Computed values

At the DFT (r2SCAN) level, Mg2Hg3O5 [Imm2] (remark: doubtful) shows a m<sub>h</sub>* (harmonic average over directions) of 2.332 m₀.
According to DFT-PBEsol, Bi<sub>2</sub>InGaO<sub>6</sub> [P-6m2, #187] has an electron effective mass of 0.38 m₀.
At the DFT (LDA) level, a 2D sheet of GeBiSbTe4 (remark: doubtful) shows an IP of 4.69 eV.
At the SevenNet-l3i5 (machine-learned potential) level, CsYO<sub>2</sub> [P6<sub>3</sub>/mmc, #194] (P = 6 GPa) shows a V/N of 17.8 Å^3/atom.
According to SevenNet-0 (machine-learned potential), HfSi<sub>2</sub>GeO<sub>8</sub> [Cm, #8] has a formation energy from the elements of -2.47 eV atom⁻¹.
At the PET-OMat-S (machine-learned potential) level, MnCoNi6 [P4/mmm] shows a V/N of 11.1 Å^3/atom.
According to DFT-PBE, Ta<sub>2</sub>Nb<sub>3</sub>N<sub>5</sub> [Cm, #8] has a formation energy from the elements of -1.17 eV atom⁻¹.
At the PW91 level, Co<sub>2</sub>NiCu [I4/mmm, #139] shows a density of states within about 0.2 eV of the Fermi energy of 1.124 states/eV per atom, an average band velocity magnitude at E<sub>F</sub> of 2.705 10⁵ m/s, a DOS spin polarization near E<sub>F</sub> of -71.43 % and a largest local spin magnetic moment μ<sub>spin</sub> of 1.666 μB.
At the DFT-PBEsol level, β-NaS (ε<sub>biax</sub> = +1.5% in the (11-20) plane) (remark: doubtful) shows a static relative permittivity of 8.1.
According to GFN1-xTB (tight binding), Ag<sub>2</sub>ClBr [Imma, #74] (ε<sub>biax</sub> = +2.4% in the (001) plane) has a V/N of 23.7 Å^3/atom.
According to SevenNet-0 (machine-learned potential), TiSiP2O [Cc] has a Debye characteristic temperature from elastic data of 286.9 K.
At the DFT-PBE level, tetragonal BaTiO<sub>3</sub> (-0.5% [001] uniaxial strain) (remark: doubtful) shows an electron effective mass of 0.65 m₀. In the lab, BaTiO3 (P4mm) shows an electron mass of 6.5 m_e (n-type).
According to DFT-PBEsol, In<sub>3</sub>Na<sub>5</sub>O<sub>4</sub> [Pm, #6] (remark: doubtful: the gap is so narrow that the bands may be inverted) has a m<sub>h</sub>* (harmonic average over directions) of 0.534 m₀.
According to DFT (r2SCAN), MgCdZn<sub>2</sub>S<sub>4</sub> [Amm2, #38] (ε<sub>biax</sub> = +2.4% in the (010) plane) has a m<sub>h</sub>* (harmonic average over directions) of 0.482 m₀, a strain energy E<sub>s</sub> of 8.933 meV atom⁻¹ and a half-trace of the in-plane stress tensor (compression negative) of 2.843 GPa.
According to GW (G0W0 from PBE), In<sub>2</sub>AlGaP<sub>3</sub>As [Pmm2, #25] (P = 3 GPa) has a calculated energy gap of 1.75 eV.
At the DFT-PBEsol level, wurtzite SiC (ε<sub>biax</sub> = -1% in the (0001) plane) shows a strain energy E<sub>s</sub> of 4.020 meV atom⁻¹ and a half-trace of the in-plane stress tensor (compression negative) of -6.270 GPa.
At the DFT-PBEsol level, rutile VO<sub>2</sub> (uniaxially strained by +2% along [001], zero transverse strain) shows a density of states within about 0.2 eV of the Fermi energy of 0.524 states/eV per atom, a DOS spin polarization near E<sub>F</sub> of 96.13 %, a largest local spin magnetic moment μ<sub>spin</sub> of 1.020 μB, a strain energy E<sub>s</sub> of 5.106 meV atom⁻¹ and a uniaxial stress (tension positive) of 8.582 GPa.
According to PBE+U, GdFe<sub>4</sub>Al<sub>8</sub> [I4/mmm, #139] has a net spin moment of 0.95 μ_B/atom.
At the SevenNet-l3i5 (machine-learned potential) level, rock-salt HgO [Fm-3m, #225] (remark: doubtful: it includes the strain energy of another functional's geometry) shows a formation energy from the elements of -0.14 eV atom⁻¹. Experimentally, HgO (montroydite, Pnma) has a formation enthalpy of -21.71 kcal/mol (red form).
At the DFT (r2SCAN) level, rutile-type RuO<sub>2</sub> (remark: without LO-TO splitting) shows a highest-frequency Γ mode without LO–TO splitting of 711 1/cm. Measurements on RuO2 (P42/mnm) find a highest zone-centre phonon of 716 cm⁻¹ (rutile, single crystal, B2g, highest of Raman-active modes only, Raman scattering).
According to PBEsol+D3(BJ), α-cristobalite GeO2 [P41212] has a calculated direct band gap of 3.183 eV. When GeO2 (rutile, P42/mnm) is measured, the band gap is 4.6 eV.
At the DFT-PBEsol level, MgPt [P2<sub>1</sub>3, #198] shows a V/N of 15.9 Å^3/atom.
At the DFT (r2SCAN) level, TiO<sub>2</sub>-II (+1% [001] uniaxial strain) shows a lowest zone-centre optic mode frequency (negative when imaginary) of 144.4 1/cm.
At the DFT (LDA) level, GaAlN<sub>2</sub> [P3m1, #156] shows a V/N of 10.9 Å^3/atom.